First-principles data

| Formula | Symmetry | System | Method | Remark | Result |
|---|---|---|---|---|---|
| diamond cubic silicon | - | Al_Si-Cr_i pair, charge 0, spin 5/2, about C3v symmetry, nucleus: Si with 4 Si at 2.32 to 2.36 Å, 4.83 Å from the atom with the most spin, mean of 3 alike | r2SCAN on HSE06 geometries | - | net spin on the atom (in its Voronoi cell) 0.014 electrons |
| monoclinic HfO2 | P21/c | Mg on Hf's site next to a vacancy of O, charge -1, spin 1/2, on the O site with 3 Hf at a mean 2.08 Å, about C1 symmetry, nucleus: Hf with 6 O at 2.03 to 2.23 Å, with the most spin | PBEsol on HSE06 geometries | - | net spin on the atom (in its Voronoi cell) 0.319 electrons |
| 3C-silicon carbide | F-43m, #216 | F_C, 3C polytype, charge +2, spin 1/2, about C3v symmetry, nucleus: C with 4 Si at 1.87 to 1.89 Å, 4.53 Å from the atom with the most spin, mean of 3 alike | r2SCAN on HSE06 geometries | probably depends on the cell's size | net spin on the atom (in its Voronoi cell) 0.005 electrons |
| ordered Hf0.5Zr0.5O2 | Pc, #7 | C_O, polar orthorhombic phase, Hf and Zr in alternate (001) planes, charge -1, spin 1/2, on the O site with 2 Hf and 2 Zr at a mean 2.19 Å, about C1 symmetry, nucleus: Hf with 7 O at 2.04 to 2.25 Å, 4.23 Å from the atom with the most spin | HSE06 | this charge is never the stable one | net spin on the atom (in its Voronoi cell) 0.004 electrons; net d spin on the atom (in its PAW sphere) 0.004 electrons |
| alpha-quartz silica | - | Pb_Si, charge +1, spin 1/2, about C1 symmetry, nucleus: Pb with 4 O at 1.97 to 2.21 Å, part of the defect, 2.21 Å from the atom with the most spin | HSE06 | HSE06, which gave the structure, may spread the hole too far | net spin on the atom (in its Voronoi cell) -0.005 electrons; net s spin on the atom (in its PAW sphere) -0.001 electrons; net p spin on the atom (in its PAW sphere) -0.009 electrons; net d spin on the atom (in its PAW sphere) 0.001 electrons |
| β-silicon nitride | - | Zr_Si, charge -1, spin 1/2, about Cs symmetry, nucleus: Si with 4 N at 1.66 to 1.77 Å, 2.94 Å from the atom with the most spin | DD-PBE0 on HSE06 geometries | - | net spin on the atom (in its Voronoi cell) 0.012 electrons |